First-principles data

compound & case & method & remark & result \\
\hline
interstitial H near the interface of HfO2 on In-terminated InP(001) & 1.5 Å into the InP from interface 2, the lower cation-terminated (001) face of InP against HfO2, bonded to 1 P at charge +1, bonded to 1 P at charge -1 & TASK & one site in one model; a metastable level in HSE06; a charge may be bound only by the small cell; the same calculation in HSE06 missed its lab check & Fermi level position above the InP VBM where the stable charge state changes between 0 and -1 1.50 eV \\
DB_In (back bonds to 2 P + 1 O) near the Al$_{2}$O$_{3}$/InP interface on the In-terminated (001) face of InP & 0.3 Å into the InP from interface 2, the lower cation-terminated (001) face of InP against Al2O3 & HSE & one site in one model; one charge is only metastable; the defect moves or rebonds away from this site; this method failed its lab check on Si and SiC & Fermi level position above the InP VBM where the stable charge state changes between +1 and 0 1.64 eV; (+1/0) charge transition level below the CBM of InP -0.32 eV; (+1/0) charge transition level above the VBM of amorphous Al$_{2}$O$_{3}$ 2.95 eV; (+1/0) charge transition level below the CBM of amorphous Al$_{2}$O$_{3}$ 2.49 eV; Fermi level position above the InP VBM where the stable charge state changes between +1 and -1 1.60 eV; (+1/-1) charge transition level below the CBM of InP -0.28 eV \\